Computed values

GGA-PBE predicts that the (100) surface of Mg2CaSn2S5 in I4/mmm (8.0 Å film) has an ionization potential (IP) of 4.7 eV.